Simulation summary

amorphous InGaZnO4 (cooled at 270 K/ps), Zn atom (bonded to 4 O at 1.94 to 2.04 Å), defect-free, quenched sample 5 | r2SCAN meta-GGA (remark: such values missed their lab check; a learned potential made the glass) | nuclear quadrupole coupling constant C_Q of ⁶⁷Zn 26.3 MHz | quadrupolar asymmetry parameter ηQ 0.65
surface reaction NH3_ads → NH2_ads + H_ads on single-crystal Mo(111) | rev-vdW-DF2 (remark: this method missed its lab check) | Ea from the adsorbed reactant 0.80 eV | TS energy vs. gas-phase reactant -0.29 eV
perovskite SrHfO3 with 1 Al for Hf and 1 interstitial H in 8 formula units, lowest arrangement found, stress-free, space group P1, pseudocubic axes a ≤ b ≤ c | r2SCAN+rVV10 (remark: not checked against measurements; includes local shifts around the defects) | mean Hf polar displacement ⟨ua⟩ 0.008 angstrom | b component of the average Hf polar displacement 0.002 angstrom | average c-axis polar displacement of hafnium atoms 0.004 angstrom | P_ion (formal charges) 2.2 μC cm⁻²
hydroxylated monoclinic HfO2 (-111) facet with 2.3 terminal OH and 2.3 μ-OH groups per nm², N atom (bonded to H and 2 C; donating an H bond to O) of intact adsorbed pyrrole, 0.76 nm⁻² coverage | HSE06 ΔSCF on r2SCAN+rVV10 geometries (remark: not checked against measurements) | core-level N 1s binding-energy shift (relative to N bonded to H and 2 C in gaseous pyrrole) -1.02 eV